Simulation summary

- Ir7Zr (Fm-3m, No. 225), +1% [110] uniaxial strain: DFT-r2SCAN density 19.95 g/cm³, mean distance to the nearest neighbour 2.758 Å, shortest distance from Zr to its first shell of neighbours 2.758 Å, longest distance from Zr to its first shell of neighbours 2.788 Å, mean transverse strain -0.237 %
- N3Sc2Ti (Cmmm, No. 65): DFT-r2SCAN density 4.671 g/cm³, mean distance to the nearest neighbour 2.168 Å, lattice constant a 4.409 Å, lattice constant b 13.20 Å, lattice constant c 4.395 Å
- Mo2Ni8Rh (C2/m, No. 12): DFT-r2SCAN density 9.950 g/cm³, mean distance to the nearest neighbour 2.491 Å, lattice constant a 13.00 Å, lattice constant b 3.605 Å, lattice constant c 5.621 Å, β of the conventional cell 104.5 °
- Ag2O4U (Cmmm, No. 65): DFT-r2SCAN density 7.416 g/cm³, mean distance to the nearest neighbour 2.166 Å, lattice constant c 3.468 Å, mean distance from the Ag site to its 6 nearest neighbours 2.534 Å
- ordered Ti2Zn0.5Cd0.5 (Pmmn, No. 59): DFT-PBEsol density 6.156 g/cm³, mean distance to the nearest neighbour 2.742 Å, lattice constant a 2.785 Å, lattice constant b 12.88 Å, lattice constant c 5.554 Å, mean distance from the Zn site to its 12 nearest neighbours 2.898 Å
- Ge2Hg2S3Te (Cm, No. 8): DFT-PBEsol density 7.129 g/cm³, mean distance to the nearest neighbour 2.514 Å, lattice constant a 13.17 Å, lattice constant b 3.972 Å, lattice constant c 7.042 Å, β of the conventional cell 103.2 °
- C3Ge3Ta5Zr (P3m1, No. 156): DFT-r2SCAN density 9.973 g/cm³, mean distance to the nearest neighbour 2.244 Å, lattice constant a 3.226 Å, lattice constant c 23.09 Å, mean distance from the Zr site to its 10 nearest neighbours 3.080 Å
- Cu5Hg (P4/mmm, No. 123): DFT-r2SCAN density 11.00 g/cm³, mean distance to the nearest neighbour 2.525 Å, lattice constant a 2.966 Å, lattice constant c 8.899 Å, shortest distance from Hg to another atom 2.773 Å